Computed values

optB86b-vdW gives a 5-layer stack of WS2 in AbA CaC AbA BaB AcA stacking (sites lettered from the bottom, anions in capitals) (remark: not checked against measurements) a valence band maximum relative to the vacuum above of -5.398 eV and a conduction band minimum relative to the vacuum above of -4.294 eV.

DFT-r2SCAN predicts that SnS-structured monolayer SnTe (-1% equibiaxial strain, relaxation seeded with a polar structure) (remark: not checked against measurements) has a valence band maximum relative to the vacuum above of -4.131 eV and a conduction band minimum relative to the vacuum above of -3.288 eV.

r2SCAN+rVV10 predicts that a bilayer of α-In2Se3-type Ga2Se3 (fourfold side down) on α-In2Se3-type Ga2Se3 (fourfold side up) in AcBbA BcCaB stacking (sites lettered from the bottom, anions in capitals) (remark: not checked against measurements) has a valence band maximum relative to the vacuum above (at 0.32 of the way from Γ to M) of -6.370 eV, a share of the valence band maximum on layer 1 from the bottom of 2 %, a share of the valence band maximum on layer 2 from the bottom of 98 %, a conduction band minimum relative to the vacuum above (at Γ) of -5.115 eV, a share of the conduction band minimum on layer 1 from the bottom of 50 % and a share of the conduction band minimum on layer 2 from the bottom of 50 %.

rev-vdW-DF2 with spin-orbit coupling predicts that a 5-layer stack of BN in Ab Bc Ca Ab Ba stacking (stacking order: bottom → top, anions: uppercase) (remark: not checked against measurements) has a valence band maximum relative to the vacuum above (at K) of -5.617 eV, a share of the valence band maximum on layer 1 from the bottom of 100 %, a share of the valence band maximum on layer 2 from the bottom of 0.00 %, a share of the valence band maximum on layer 3 from the bottom of 0.00 %, a share of the valence band maximum on layer 4 from the bottom of 0.00 % and a share of the valence band maximum on layer 5 from the bottom of 0.00 %.

DFT (LDA) predicts that an AbC BaC-stacked antiparallel heterobilayer of PtS2 on HfS2 (anion positions in capital letters, lowest plane first, strained to remove the lattice mismatch) (remark: not checked against measurements) has a valence band maximum relative to the vacuum above of -6.332 eV and a conduction band minimum relative to the vacuum above of -5.725 eV.

optB86b-vdW gives a 4-layer stack of MoSi2N4 in AbBcBbA BcCaCcB CaAbAaC AbBcBbA stacking (sites lettered from the bottom, anions in capitals) (remark: not checked against measurements) a valence band maximum relative to the vacuum above of -5.114 eV and a conduction band minimum relative to the vacuum above of -3.790 eV.

HSE06 on r2SCAN+rVV10 geometries predicts that a stack of α-In2Se3 (fourfold side down), α-In2Se3 (fourfold side down) and α-In2Se3 (fourfold side up) (bottom to top) in AbBcA BcCaB CbAaC stacking (stacking order: bottom → top, anions: uppercase) (remark: not checked against measurements) has a valence band maximum relative to the vacuum above (at 0.30 of the way from Γ to M) of -5.498 eV, a share of the valence band maximum on layer 1 from the bottom of 0.00 %, a share of the valence band maximum on layer 2 from the bottom of 53 %, a share of the valence band maximum on layer 3 from the bottom of 47 %, a conduction band minimum relative to the vacuum above (at Γ) of -5.327 eV and a share of the conduction band minimum on layer 1 from the bottom of 93 %.

DFT (LDA) gives MoS2 (3 layers, stacking AbA/CaC/AbA) (stacking order: bottom → top, anions: uppercase) (remark: not checked against measurements) a valence band maximum relative to the vacuum above of -5.530 eV and a conduction band minimum relative to the vacuum above of -4.575 eV.

r2SCAN+rVV10 gives a 5-layer stack of WSe2 in AbA BcB CaC AbA BaB stacking (stacking order: bottom → top, anions: uppercase) (remark: not checked against measurements) a valence band maximum relative to the vacuum above (at Γ) of -5.103 eV, a share of the valence band maximum on layer 1 from the bottom of 1 %, a share of the valence band maximum on layer 2 from the bottom of 10 %, a share of the valence band maximum on layer 3 from the bottom of 33 %, a share of the valence band maximum on layer 4 from the bottom of 43 % and a share of the valence band maximum on layer 5 from the bottom of 12 %.

optB86b-vdW gives parallel-stacked bilayer H-MoTe2 (AbA BcB) (under -1% biaxial strain, stacking listed bottom to top, anions in uppercase) (remark: not checked against measurements) a valence band maximum relative to the vacuum above of -4.996 eV and a conduction band minimum relative to the vacuum above of -4.021 eV.

rev-vdW-DF2 predicts that monolayer MoS2 on a polar monolayer of CuGaP2Se6 (2×2 on 1×1 cells, the polar layer strained to fit, the polar layer's dipole away from MoS2, which lies on its side without the Cu) (remark: not checked against measurements) has a valence band maximum relative to the vacuum above of -5.929 eV and a conduction band minimum relative to the vacuum above of -5.043 eV.

r2SCAN+rVV10 predicts that a HfS2 monolayer on a polar CuInP2S6 monolayer (√3×√3 supercell stacked on 1×1 with a 30° rotation, lattice mismatch taken up by the polar layer, whose dipole points towards the HfS2 on its side with Cu) (remark: not checked against measurements) has a valence band maximum relative to the vacuum above (at K in the supercell's folded zone) of -6.149 eV, a share of the valence band maximum on layer 1 from the bottom of 100 %, a share of the valence band maximum on layer 2 from the bottom of 0.00 %, a conduction band minimum relative to the vacuum above (at M in the supercell's folded zone) of -5.122 eV, a share of the conduction band minimum on layer 1 from the bottom of 2 % and a share of the conduction band minimum on layer 2 from the bottom of 98 %.

optB86b-vdW predicts that a vertical heterostructure of bottom WS2 (AbA), middle MoS2 (BcB) and top WS2 (AbA) monolayers (anion positions in capital letters, lowest plane first, strained to remove the lattice mismatch) (remark: not checked against measurements) has a valence band maximum relative to the vacuum above of -5.442 eV and a conduction band minimum relative to the vacuum above of -4.295 eV.

DFT (LDA) gives a film of 4 MoSe2 monolayers stacked AbA, BcB, CaC, AcA from bottom to top (stacking order: bottom → top, anions: uppercase) (remark: not checked against measurements) a valence band maximum relative to the vacuum above of -5.225 eV and a conduction band minimum relative to the vacuum above of -4.385 eV.

DFT (LDA) predicts that an antiparallel bilayer of InSe in AbbA CbbC stacking (stacking order: bottom → top, anions: uppercase) (remark: not checked against measurements) has a valence band maximum relative to the vacuum above of -5.750 eV and a conduction band minimum relative to the vacuum above of -4.734 eV.

optB86b-vdW gives single-layer WS2 stacked on polar single-layer Al2Se3 with the α-In2Se3 structure ((2×2)/(√3×√3)R30° supercell, polar layer strained to match, polarization pointing toward WS2 on its tetrahedral side) (remark: not checked against measurements) a valence band maximum relative to the vacuum above of -4.609 eV and a conduction band minimum relative to the vacuum above of -3.995 eV.

rev-vdW-DF2 with spin-orbit coupling gives a WS2 monolayer on a polar CuInP2S6 monolayer (cells: 2×2 on 1×1, polar layer: strained to match, dipole toward WS2, Cu side at the interface) (remark: not checked against measurements) a valence band maximum relative to the vacuum above (at K in the supercell's folded zone) of -5.733 eV, a share of the valence band maximum on layer 1 from the bottom of 0.00 %, a share of the valence band maximum on layer 2 from the bottom of 100 %, a conduction band minimum relative to the vacuum above (at Γ in the supercell's folded zone) of -4.842 eV, a share of the conduction band minimum on layer 1 from the bottom of 93 % and a share of the conduction band minimum on layer 2 from the bottom of 7 %.

rev-vdW-DF2 with spin-orbit coupling predicts that a bilayer of H-MoSTe (S-Mo-Te from the bottom) on MoSe2 in AbA BaB stacking (sites lettered from the bottom, anions in capitals, strained to a common lattice) (remark: not checked against measurements) has a valence band maximum relative to the vacuum above (at Γ) of -3.929 eV, a share of the valence band maximum on layer 1 from the bottom of 57 %, a share of the valence band maximum on layer 2 from the bottom of 43 %, a conduction band minimum relative to the vacuum above (at 0.56 of the way from Γ to K) of -3.528 eV, a share of the conduction band minimum on layer 1 from the bottom of 3 % and a share of the conduction band minimum on layer 2 from the bottom of 97 %.

optB86b-vdW predicts that a bilayer of α-In2Se3-type Ga2S3 (fourfold side up) on α-In2Se3-type Ga2S3 (fourfold side down) in AbBcA BaCcB stacking (sites lettered from the bottom, anions in capitals) (remark: not checked against measurements) has a valence band maximum relative to the vacuum above of -5.454 eV and a conduction band minimum relative to the vacuum above of -3.866 eV.

r2SCAN+rVV10 gives ZrSe2 on GaSe (antiparallel heterobilayer, AbbA CbA stacking) (anion positions in capital letters, lowest plane first, strained to remove the lattice mismatch) (remark: not checked against measurements) a valence band maximum relative to the vacuum above (at 0.18 of the way from Γ to K) of -5.948 eV, a share of the valence band maximum on layer 1 from the bottom of 81 %, a share of the valence band maximum on layer 2 from the bottom of 19 %, a conduction band minimum relative to the vacuum above (at M) of -5.206 eV, a share of the conduction band minimum on layer 1 from the bottom of 1 % and a share of the conduction band minimum on layer 2 from the bottom of 99 %.

HSE06 on r2SCAN+rVV10 geometries gives a bilayer of α-In2Se3-type In2S3 (fourfold side down) in AbBcA BaAcB stacking (stacking order: bottom → top, anions: uppercase) (remark: not checked against measurements; a layer's own planes slip at some shifts, so it may keep its form only by symmetry) a valence band maximum relative to the vacuum above (at 0.25 of the way from Γ to M) of -7.750 eV, a share of the valence band maximum on layer 1 from the bottom of 0.00 %, a share of the valence band maximum on layer 2 from the bottom of 100 %, a conduction band minimum relative to the vacuum above (at Γ) of -7.355 eV, a share of the conduction band minimum on layer 1 from the bottom of 97 % and a share of the conduction band minimum on layer 2 from the bottom of 3 %.

r2SCAN+rVV10 predicts that single-layer PtS2 stacked on polar single-layer Ga2S3 with the α-In2Se3 structure (1×1 stacked on 1×1, lattice mismatch accommodated by straining the polar layer, polarized away from PtS2 with its sixfold-coordinated side in contact) (remark: not checked against measurements) has a valence band maximum relative to the vacuum above (at 0.27 of the way from Γ to K) of -6.547 eV, a share of the valence band maximum on layer 1 from the bottom of 11 %, a share of the valence band maximum on layer 2 from the bottom of 89 %, a conduction band minimum relative to the vacuum above (at M) of -5.060 eV, a share of the conduction band minimum on layer 1 from the bottom of 97 % and a share of the conduction band minimum on layer 2 from the bottom of 3 %.

HSE06 on r2SCAN+rVV10 geometries gives a vertical heterostructure of two MoSe2 layers beneath one WSe2 layer, arranged AbA BaB AcA from the bottom up (anion positions in capital letters, lowest plane first, strained to remove the lattice mismatch) (remark: not checked against measurements) a valence band maximum relative to the vacuum above (at Γ) of -5.445 eV, a share of the valence band maximum on layer 1 from the bottom of 10 %, a share of the valence band maximum on layer 2 from the bottom of 49 %, a share of the valence band maximum on layer 3 from the bottom of 41 %, a conduction band minimum relative to the vacuum above (at 0.56 of the way from Γ to K) of -3.844 eV and a share of the conduction band minimum on layer 1 from the bottom of 41 %.

HSE06 on r2SCAN+rVV10 geometries gives antiparallel bilayer SnSe2 with AbC AcB stacking (stacking order: bottom → top, anions: uppercase) (remark: not checked against measurements) a valence band maximum relative to the vacuum above (at 0.29 of the way from Γ to M) of -6.482 eV, a share of the valence band maximum on layer 1 from the bottom of 57 %, a share of the valence band maximum on layer 2 from the bottom of 43 %, a conduction band minimum relative to the vacuum above (at M) of -5.165 eV, a share of the conduction band minimum on layer 1 from the bottom of 39 % and a share of the conduction band minimum on layer 2 from the bottom of 61 %.